TASK predicts that SiH3Cl in Cmc2_1 (remark: doubtful) has a reciprocal of the direction-averaged inverse hole effective mass of 2.025 mₑ.
vdW-DF2 predicts that the Sc-Co-Ga compound Sc5CoGa4 in P4/mmm has a net magnetic moment μ of 0.1 μB per atom.
HSE06 hybrid DFT predicts that Ba2TiBiSe6 (barium titanium bismuth selenide) in R-3 has a calculated E_gap of 0.0 eV.
r2SCAN+D3(BJ) predicts that Ga7AlSe5S3 in P3m1 (+4.5% shear strain between [1-100] and [11-20]) has a reciprocal of the direction-averaged inverse hole effective mass of 0.426 mₑ, a strain-induced change in total energy of 5.923 meV per atom and a shearing stress (τ) of 1.832 GPa.
DFT-LDA predicts that Mg3Pb4S3Se4 in R3m (+2.25% shear strain between [11-20] and [0001]) has a calculated E_gap of 0.2 eV.
PET-OMAD-S (machine-learned potential) predicts that LaTa2Ge2 in I4/mmm has a mean atomic volume of 20 Å³/atom.
DFT (PBEsol) predicts that CoNi5Cu4 in P4/mmm (-2.4% uniaxial strain along [100]) (remark: doubtful: the average over energy may be far from the value at the Fermi level itself, and can even change the other way) has an average DOS within approximately ±0.2 eV of the Fermi level of 1.068 states/eV per atom.
DFT (PBEsol) gives Mn2CuCoSe4 (manganese copper cobalt selenide) in P-42m (remark: doubtful) a mean atomic volume of 21 Å³/atom.